DFT results

LiCa2AlO4 (I-42m) / TASK / computed minimum direct band gap 6.109 eV